First-principles data

Q: What does r²SCAN give for a Na atom occupying an As lattice site in Cu$_3$AsS$_4$ (P$\bar{4}$3m, no. 215) (1 in 4)?
A: The substitutional energy is -0.67 eV.

Task: estimate the PET-OMat-S (machine-learned potential) result for Tl substituting for In (site 1 of 2) in Cu2ZnIn2S5 (P1) (1 in 8).
Answer: substitutional energy 1.10 eV

Q: What does GGA-PBEsol give for an Au atom occupying a Pt lattice site (site 1 of 3) in Pt$_3$Ni$_2$CuAl$_9$ (P3m1, no. 156) (1 in 9)?
A: The substitutional energy is 1.42 eV.

Q: What does optB88-vdW give for In substituting for Au in Ca2PtAu (P4/mmm) (1 in 8) (remark: doubtful: it includes the strain energy of another functional's geometry)?
A: The substitutional energy is 1.02 eV.

Q: What does PET-OMat-S (machine-learned potential) give for a Ta atom occupying an Al lattice site in CaTi2O4-type MgAl$_2$O$_4$ (1 in 12)?
A: The substitutional energy is 4.22 eV.

Q: What does SOGGA give for an Ag atom occupying a Ru lattice site (site 1 of 2) in Ru$_3$Rh$_2$CoAl$_6$ (C2/m, no. 12) (1 in 6) (remark: doubtful: it includes the strain energy of another functional's geometry)?
A: The substitutional energy is 0.85 eV.

Q: What does r2SCAN+SOC give for a Cu atom occupying an Al lattice site in Ni$_3$ZnAl$_2$ (P4/mmm, no. 123) (1 in 8) (remark: doubtful: it includes the strain energy of another functional's geometry)?
A: The substitutional energy is 1.33 eV.

Task: estimate the r2SCAN+rVV10 result for Pt substituting for Ni (site 4 of 4) in Ni9Sn2Sb (P4/mmm) (1 in 36) (remark: doubtful: it includes the strain energy of another functional's geometry).
Answer: substitutional energy -0.19 eV